Formula, Symmetry, Theory, Maximum PM-phase persistent d-shell moment [Bohr magnetons], Largest equal-time local magnetic moment of any d shell [Bohr magnetons], Quasi-particle mass in units of the bare band mass
PdPtNi2Ge2, P4mm, PBEsol+DMFT, 0.022, 0.965, 1.120
1T-vanadium disulfide, -, PBEsol+DMFT, 0.469, 1.839, 1.456